Relaxed structures from a DFT study of an adlayer of CH on Al-terminated D023-ZrAl3(110)

They can include metastable forms and reference structures, such as a clean host or a free molecule. Learned potentials proposed many of the starting structures, and made any amorphous part.

A slab (Al66C15H15Zr18), relaxed in rev-vdW-DF2 with the first 48 atoms held:
114
Lattice="12.1265 0 0 -0.2084 12.1247 0 0 0 25" pbc="T T F"
Al 6.063 0 6
Al 0.993 1.01 6
Al 8.05 2.021 6
Al 2.979 3.031 6
Al 10.036 4.042 6
Al 4.966 5.052 6
Al -0.104 6.062 6
Al 6.952 7.073 6
Al 1.882 8.083 6
Al 8.938 9.094 6
Al 3.869 10.104 6
Al 10.925 11.114 6
Al 3.529 0.505 7.417
Zr 10.662 1.439 7.417
Zr 5.437 2.602 7.417
Al 0.444 3.537 7.417
Al 7.502 4.546 7.417
Zr 2.508 5.481 7.417
Zr 9.41 6.644 7.417
Al 4.416 7.579 7.417
Al 11.474 8.588 7.417
Zr 6.481 9.523 7.417
Zr 1.256 10.685 7.417
Al 8.389 11.62 7.417
Al 6.063 0 8.834
Al 0.993 1.01 8.834
Al 8.05 2.021 8.834
Al 2.979 3.031 8.834
Al 10.036 4.042 8.834
Al 4.966 5.052 8.834
Al -0.104 6.062 8.834
Al 6.952 7.073 8.834
Al 1.882 8.083 8.834
Al 8.938 9.094 8.834
Al 3.869 10.104 8.834
Al 10.925 11.114 8.834
Zr 3.451 0.581 10.25
Al 10.584 1.516 10.25
Al 5.515 2.525 10.25
Zr 0.522 3.46 10.25
Zr 7.423 4.623 10.25
Al 2.43 5.558 10.25
Al 9.488 6.567 10.25
Zr 4.495 7.502 10.25
Zr 11.396 8.665 10.25
Al 6.403 9.599 10.25
Al 1.334 10.608 10.25
Zr 8.467 11.543 10.25
Al 1.024 1.039 11.641
Al 6.918 7.043 11.642
Al 6.065 0.006 11.723
Al 8.041 2.02 11.719
Al 3.004 3.075 11.703
Al 10.028 4.041 11.674
Al 4.921 5.025 11.706
Al -0.101 6.073 11.725
Al 1.87 8.076 11.725
Al 8.927 9.084 11.665
Al 3.865 10.108 11.675
Al 10.93 11.126 11.665
Al 3.591 0.444 12.991
Al 0.368 3.626 12.959
Al 7.555 4.477 12.991
Al 4.33 7.654 12.963
Al 11.42 8.629 13.009
Al 8.433 11.584 13.022
Zr 10.802 1.348 13.28
Zr 9.252 6.734 13.301
Zr 6.59 9.385 13.294
Zr 1.144 10.833 13.314
Zr 5.389 2.645 13.549
Zr 2.566 5.425 13.745
Al 1.506 1.527 14.332
Al 6.444 6.546 14.336
Al 10.011 4.053 14.449
Al 8.164 1.945 14.514
Al 11.889 6.156 14.523
Al 1.785 8.208 14.52
Al 3.853 10.128 14.45
Al 5.937 12.007 14.518
C 3.538 1.473 14.716
C 1.307 3.525 14.697
C 6.528 4.515 14.719
C 4.444 6.715 14.702
C 0.218 0.237 14.888
C 7.723 7.844 14.889
C 11.005 9.078 14.903
Al 9.042 9.185 14.942
Al 10.805 11.032 14.933
C 8.842 11.136 14.926
C 9.932 2.28 15.147
C 6.446 1.608 15.243
C 10.131 5.816 15.171
C 2.094 9.97 15.173
C 5.622 10.236 15.152
C 1.459 6.508 15.316
H 3.825 0.746 15.503
H 0.567 3.759 15.488
H 7.26 4.238 15.506
H 4.2 7.45 15.495
Al 3.019 3.129 15.635
Al 4.865 5.008 15.636
H 11.546 8.557 15.706
H 8.301 11.662 15.724
H 0.307 0.358 16
H 7.609 7.747 16
H 10.174 2.072 16.2
H 9.883 6.012 16.224
H 5.832 10.003 16.206
H 1.891 10.202 16.228
H 6.241 1.813 16.305
H 1.567 6.407 16.405
C 3.755 4.251 16.939
H 3.104 4.888 17.552

A slab (Al66C15H15Zr18), relaxed in rev-vdW-DF2 with the first 48 atoms held:
114
Lattice="12.1265 0 0 -0.2084 12.1247 0 0 0 25" pbc="T T F"
Al 6.063 0 6
Al 0.993 1.01 6
Al 8.05 2.021 6
Al 2.979 3.031 6
Al 10.036 4.042 6
Al 4.966 5.052 6
Al -0.104 6.062 6
Al 6.952 7.073 6
Al 1.882 8.083 6
Al 8.938 9.094 6
Al 3.869 10.104 6
Al 10.925 11.114 6
Al 3.529 0.505 7.417
Zr 10.662 1.439 7.417
Zr 5.437 2.602 7.417
Al 0.444 3.537 7.417
Al 7.502 4.546 7.417
Zr 2.508 5.481 7.417
Zr 9.41 6.644 7.417
Al 4.416 7.579 7.417
Al 11.474 8.588 7.417
Zr 6.481 9.523 7.417
Zr 1.256 10.685 7.417
Al 8.389 11.62 7.417
Al 6.063 0 8.834
Al 0.993 1.01 8.834
Al 8.05 2.021 8.834
Al 2.979 3.031 8.834
Al 10.036 4.042 8.834
Al 4.966 5.052 8.834
Al -0.104 6.062 8.834
Al 6.952 7.073 8.834
Al 1.882 8.083 8.834
Al 8.938 9.094 8.834
Al 3.869 10.104 8.834
Al 10.925 11.114 8.834
Zr 3.451 0.581 10.25
Al 10.584 1.516 10.25
Al 5.515 2.525 10.25
Zr 0.522 3.46 10.25
Zr 7.423 4.623 10.25
Al 2.43 5.558 10.25
Al 9.488 6.567 10.25
Zr 4.495 7.502 10.25
Zr 11.396 8.665 10.25
Al 6.403 9.599 10.25
Al 1.334 10.608 10.25
Zr 8.467 11.543 10.25
Al 6.064 0.018 11.724
Al 1.042 1.012 11.657
Al 8.044 2.043 11.706
Al 3.003 3.071 11.708
Al 10.031 4.042 11.659
Al 4.924 5.031 11.706
Al -0.1 6.054 11.706
Al 6.903 7.078 11.659
Al 1.874 8.068 11.729
Al 8.952 9.075 11.669
Al 3.868 10.11 11.688
Al 10.91 11.137 11.669
Al 0.405 3.644 12.948
Al 3.543 0.426 13.003
Al 7.527 4.46 12.977
Al 4.373 7.683 12.976
Al 11.421 8.525 12.987
Al 8.44 11.708 12.988
Zr 10.813 1.43 13.232
Zr 9.25 6.657 13.248
Zr 6.744 9.44 13.428
Zr 1.014 10.79 13.415
Zr 5.364 2.642 13.546
Zr 2.601 5.425 13.742
Al 1.469 1.517 14.375
Al 10.014 4.051 14.419
Al 6.48 6.544 14.362
Al 8.149 1.978 14.512
Al 11.914 6.12 14.508
Al 1.804 8.191 14.525
Al 3.85 10.128 14.471
Al 5.895 12.037 14.516
C 3.51 1.445 14.736
C 1.311 3.528 14.701
C 6.532 4.508 14.717
C 4.476 6.735 14.713
C 11.201 9.28 14.813
C 8.619 10.902 14.803
Al 10.61 11.156 14.796
C 0.105 0.294 14.915
C 7.825 7.769 14.929
Al 9.226 9.038 14.852
C 9.929 2.28 15.135
C 10.144 5.816 15.148
C 2.101 9.952 15.205
C 5.61 10.265 15.188
C 6.439 1.623 15.252
C 1.469 6.496 15.318
H 3.797 0.724 15.527
H 0.576 3.778 15.492
H 7.266 4.223 15.498
H 4.226 7.46 15.513
Al 3.028 3.129 15.626
Al 4.872 5.009 15.635
H 11.736 8.856 15.675
H 8.11 11.354 15.667
H 0.129 0.395 16.029
H 7.784 7.666 16.043
H 10.184 2.099 16.189
H 9.887 5.991 16.202
H 6.235 1.829 16.313
H 1.879 10.128 16.268
H 5.835 10.111 16.255
H 1.571 6.384 16.407
C 3.757 4.255 16.934
H 3.111 4.886 17.56

A slab (Al66C18H18Zr18), relaxed in rev-vdW-DF2 with the first 48 atoms held:
120
Lattice="12.1265 0 0 -0.2084 12.1247 0 0 0 25" pbc="T T F"
Al 6.063 0 6
Al 0.993 1.01 6
Al 8.05 2.021 6
Al 2.979 3.031 6
Al 10.036 4.042 6
Al 4.966 5.052 6
Al -0.104 6.062 6
Al 6.952 7.073 6
Al 1.882 8.083 6
Al 8.938 9.094 6
Al 3.869 10.104 6
Al 10.925 11.114 6
Al 3.529 0.505 7.417
Zr 10.662 1.439 7.417
Zr 5.437 2.602 7.417
Al 0.444 3.537 7.417
Al 7.502 4.546 7.417
Zr 2.508 5.481 7.417
Zr 9.41 6.644 7.417
Al 4.416 7.579 7.417
Al 11.474 8.588 7.417
Zr 6.481 9.523 7.417
Zr 1.256 10.685 7.417
Al 8.389 11.62 7.417
Al 6.063 0 8.834
Al 0.993 1.01 8.834
Al 8.05 2.021 8.834
Al 2.979 3.031 8.834
Al 10.036 4.042 8.834
Al 4.966 5.052 8.834
Al -0.104 6.062 8.834
Al 6.952 7.073 8.834
Al 1.882 8.083 8.834
Al 8.938 9.094 8.834
Al 3.869 10.104 8.834
Al 10.925 11.114 8.834
Zr 3.451 0.581 10.25
Al 10.584 1.516 10.25
Al 5.515 2.525 10.25
Zr 0.522 3.46 10.25
Zr 7.423 4.623 10.25
Al 2.43 5.558 10.25
Al 9.488 6.567 10.25
Zr 4.495 7.502 10.25
Zr 11.396 8.665 10.25
Al 6.403 9.599 10.25
Al 1.334 10.608 10.25
Zr 8.467 11.543 10.25
Al 10.074 4.128 11.446
Al 11.999 6.043 11.523
Al 1.912 8.06 11.486
Al 8.055 2.02 11.605
Al 8.93 9.037 11.602
Al 3.931 10.056 11.571
Al 5.923 12.071 11.601
Al 1.05 0.959 11.704
Al 10.862 11.168 11.688
Al 3.047 3.072 11.801
Al 6.704 7.104 11.82
Al 4.995 5.036 11.938
Zr 1.129 10.383 12.991
Zr 5.618 2.412 13.135
Zr 9.062 6.48 13.102
Al 11.195 8.311 13.075
Zr 6.652 9.655 13.143
Al 8.382 11.839 13.096
Al 3.931 0.242 13.261
Zr 10.883 1.535 13.363
Al 0.949 3.7 13.52
C 8.514 1.713 13.621
Al 9.094 3.636 13.823
Al 1.587 7.619 14.083
Al 11.358 5.508 14.247
Al 3.699 9.666 14.308
C 11.097 3.541 14.352
C 1.184 5.66 14.375
Al 5.334 7.543 14.417
C 0.151 9.237 14.547
C 8.859 10.468 14.507
Al 10.838 10.838 14.538
C 2.565 11.333 14.536
Al 1.379 0.712 14.608
H 8.128 1.542 14.66
Zr 3.452 5.29 14.682
C 10.302 7.21 14.673
C 1.997 2.566 14.816
C 3.362 7.744 14.845
C 8.238 5.036 14.859
C 5.568 9.701 15.036
C 11.635 0.452 15.136
Al 6.414 4.28 15.195
Al 8.889 8.666 15.225
C 5.069 1.164 15.281
Al 6.149 11.638 15.313
H 11.247 3.145 15.385
H 8.54 11.018 15.43
Al 3.813 2.663 15.513
H 1.291 5.437 15.486
H 4.287 0.465 15.641
H 10.852 7.427 15.603
H 0.035 8.939 15.603
H 2.651 11.325 15.646
H 1.355 2.863 15.683
H 8.929 4.788 15.709
C 5.582 6.133 15.851
Al 7.53 6.495 16.004
H 3.336 7.777 15.96
H 11.314 0.887 16.101
H 5.602 9.416 16.107
H 5.031 6.761 16.585
C 3.382 4.303 16.682
C 7.41 0.095 16.764
Al 6.424 1.675 16.814
C 8.304 7.962 16.863
C 6.584 3.549 17.136
H 2.454 4.027 17.2
Al 5.095 4.713 17.352
H 7.963 11.758 17.397
H 7.569 3.817 17.552
H 7.763 8.514 17.643

A slab (Al66C18H18Zr18), relaxed in rev-vdW-DF2 with the first 48 atoms held:
120
Lattice="12.1265 0 0 -0.2084 12.1247 0 0 0 25" pbc="T T F"
Al 6.063 0 6
Al 0.993 1.01 6
Al 8.05 2.021 6
Al 2.979 3.031 6
Al 10.036 4.042 6
Al 4.966 5.052 6
Al -0.104 6.062 6
Al 6.952 7.073 6
Al 1.882 8.083 6
Al 8.938 9.094 6
Al 3.869 10.104 6
Al 10.925 11.114 6
Al 3.529 0.505 7.417
Zr 10.662 1.439 7.417
Zr 5.437 2.602 7.417
Al 0.444 3.537 7.417
Al 7.502 4.546 7.417
Zr 2.508 5.481 7.417
Zr 9.41 6.644 7.417
Al 4.416 7.579 7.417
Al 11.474 8.588 7.417
Zr 6.481 9.523 7.417
Zr 1.256 10.685 7.417
Al 8.389 11.62 7.417
Al 6.063 0 8.834
Al 0.993 1.01 8.834
Al 8.05 2.021 8.834
Al 2.979 3.031 8.834
Al 10.036 4.042 8.834
Al 4.966 5.052 8.834
Al -0.104 6.062 8.834
Al 6.952 7.073 8.834
Al 1.882 8.083 8.834
Al 8.938 9.094 8.834
Al 3.869 10.104 8.834
Al 10.925 11.114 8.834
Zr 3.451 0.581 10.25
Al 10.584 1.516 10.25
Al 5.515 2.525 10.25
Zr 0.522 3.46 10.25
Zr 7.423 4.623 10.25
Al 2.43 5.558 10.25
Al 9.488 6.567 10.25
Zr 4.495 7.502 10.25
Zr 11.396 8.665 10.25
Al 6.403 9.599 10.25
Al 1.334 10.608 10.25
Zr 8.467 11.543 10.25
Al 4.92 4.973 11.514
Al 3.88 10.065 11.488
Al 8.05 2.092 11.598
Al 2.965 3.069 11.606
Al 10.122 4.091 11.574
Al 8.914 9.04 11.554
Al 5.93 12.041 11.65
Al 6.77 7.107 11.674
Al 2.006 8.045 11.653
Al 10.856 11.163 11.709
Al 1.061 1.019 11.842
Al -0.001 6.046 11.813
Zr 5.294 2.413 13.012
Zr 9.043 6.535 13.012
Al 11.049 8.367 13.107
Zr 1.115 10.317 13.056
Al 3.21 12.117 13.088
Al 0.485 3.545 13.185
Al 6.888 4.502 13.204
Zr 2.777 5.441 13.224
Zr 6.728 9.526 13.152
Zr 10.825 1.359 13.349
Al 4.432 7.829 13.285
Al 8.18 11.917 13.286
C 1.083 1.677 13.9
C 0.733 6.087 13.893
Al 9.215 3.544 14.136
C 8.656 1.607 14.294
Al 2.823 2.433 14.347
C 4.376 1.023 14.447
C 8.125 5.2 14.542
Al 11.094 5.55 14.501
C 11.939 9.387 14.541
C 4.905 9.51 14.532
C 11.11 3.607 14.643
C 4.674 6.316 14.598
C 8.507 10.375 14.586
Al 10.45 10.777 14.563
H 0.555 2.222 14.718
H 1.181 5.363 14.651
C 10.129 7.298 14.739
Al 1.163 7.817 14.719
C 2.204 11.146 14.752
Al 5.322 11.477 14.841
C 6.059 3.353 14.88
Al 6.612 6.608 14.961
Al 0.848 0.159 15.136
H 9.323 1.242 15.129
Al 8.629 8.53 15.246
Al 6.959 1.624 15.321
C 2.648 4.075 15.296
Al 4.495 4.495 15.279
H 5.566 9.022 15.295
Al 3.134 9.497 15.372
C 11.141 0.264 15.501
H 4.191 6.837 15.464
H 8.125 10.914 15.487
H 2.766 11.736 15.503
H 4.248 1.076 15.552
H 11.417 3.194 15.625
H 6.707 3.851 15.625
H 8.283 5.154 15.637
H 10.711 7.566 15.642
H 11.919 9.275 15.645
H 1.914 4.253 16.095
C 6.471 0.085 16.311
C 7.247 7.797 16.282
C 2.217 8.118 16.256
H 10.57 0.513 16.405
H 2.655 7.343 16.894
H 6.575 8.406 16.903
H 6.843 11.71 17.093
